Calculated properties

1T-HfS2 (P-3m1), +1.5% biaxial strain in the (0001) plane / DFT (LDA) / min. optical phonon freq. at Γ (imag. as negative) 153.5 1/cm
HfVW (P4/nmm) / DFT-r2SCAN / DOS near E_F (about ±0.2 eV) 1.153 states/eV per atom / Drude plasma energy ħω_p averaged over directions 4.971 eV / ħω_p,ab 5.590 eV / c-axis unscreened plasma energy 3.411 eV / ρ_0λ averaged over transport directions 8.037 10⁻¹⁶ Ω m² / ab-plane ρ × λ 6.242 10⁻¹⁶ Ω m²
CdZnSi2As4 (I-4), +2% biaxial strain in the (100) plane / DFT-PBEsol / strain energy per atom 5.664 meV atom⁻¹ / average in-plane normal stress (+ tensile, − compressive) 1.978 GPa
Al2GaInP2Sb2 (P2) / DFT-r2SCAN / min. optical phonon freq. at Γ (imag. as negative) 61.32 1/cm
AlYMgGe2 (P3m1) / PET-OMat-S (machine-learned potential) / heat of formation -0.5 eV atom⁻¹
ZnAg2GeSe2S2 (C2) / DFT (LDA) (remark: doubtful: the gap is so narrow that the bands may be crossed or inverted) / calculated bandgap 0.1 eV
Pt2ZrS2Te4 (P3m1), biaxially strained by +2.25% in the (0001) plane / r2SCAN+rVV10 / ε_zz (z normal to the (0001) plane) -2.655 %
AgScO (P4/nmm), constrained to the LuAgO lattice / DFT-r2SCAN (remark: without LO-TO splitting) / highest phonon wavenumber at q = 0 (without LO–TO splitting) 533 1/cm